First-principles data

1. ScCu4Au (#216): r2SCAN meta-GGA K0 146 GPa
2. Ti3FeCo2 (#123): r2SCAN meta-GGA imaginary part of the interband dielectric function at 3 eV 26, imaginary part of the interband dielectric function at 5 eV 9.8
3. TlHI2 (P21/c): r2SCAN+rVV10 heat of formation -0.3 eV/atom
4. RhAu5 (#38): r2SCAN meta-GGA product of resistivity and electron mean free path along the least favourable axis 18.1 ×10⁻¹⁶ Ω m²
5. CoTaNbO6 (#102): r2SCAN+U average spin moment per Co atom including induced moments 3 μ_B
6. LaMg2GaN (#63): r2SCAN meta-GGA n(La 5d) per atom summed over filled states 1.8, mean energy of the filled lanthanum 5d states measured from the Fermi level -2.65 eV, n(La 4f) per atom summed over filled states 0.2, mean energy of the filled lanthanum 4f states measured from the Fermi level -1.94 eV, n(Ga 4s) per atom summed over filled states 1.5, mean energy of the filled gallium 4s states measured from the Fermi level -6.35 eV
7. ScNiRuSn (#216): r2SCAN meta-GGA absolute local spin moment on Ni including SOC 0.56 μ_B, absolute local spin moment on Ru including SOC 0.47 μ_B, total spin mag. moment incl. SO coupling 0.98 μB per formula unit
8. CaIr2Al9 (#191): r2SCAN meta-GGA imaginary part of the interband dielectric function at 0.5 eV 6.9, imaginary part of the interband dielectric function at 0.75 eV 12, imaginary part of the interband dielectric function at 1 eV 18, imaginary part of the interband dielectric function at 1.25 eV 17, imaginary part of the interband dielectric function at 1.5 eV 19, imaginary part of the interband dielectric function at 2 eV 28
9. Ta2Al3 (Fdd2): r2SCAN meta-GGA mean Bader atomic volume of tantalum 19.5 Å³, mean Bader atomic volume of aluminum 13.7 Å³
10. NiCo5Te8 (#216): r2SCAN meta-GGA nickel 3d density of states at the Fermi energy per eV per nickel atom 0.47, cobalt 3d density of states at the Fermi energy per eV per cobalt atom 0.48, tellurium 5s density of states at the Fermi energy per eV per tellurium atom 0.008, tellurium 5p density of states at the Fermi energy per eV per tellurium atom 0.26
11. Ba2Mg5Zn5 (#47): r2SCAN meta-GGA imaginary part of the interband dielectric function at 3 eV 9.5, imaginary part of the interband dielectric function at 5 eV 2.4
12. AuCrSnS3 (#63), 119Sn Mössbauer spectrum: r2SCAN meta-GGA chemical isomer shift of tin relative to SnO2 or CaSnO3 2.81 mm/s, quadrupole splitting ΔEQ of Sn 1.20 mm/s, electric field gradient (EFG) Vzz at tin nuclei -13.7 ×10²¹ V/m², Sn-site field-gradient asymmetry parameter 0.57